Simulation summary

Sn$_3$HgZn$_3$S$_7$ [R3m, No. 160] by PET-OMat-S (machine-learned potential) → heat of formation -0.42 eV/atom
C$_{14}$H$_8$Se$_2$ [P2$_1$/c, No. 14] by HSE06+D3(BJ) (remark: doubtful) → harmonic average of the effective mass of holes over crystal directions 3.227 m0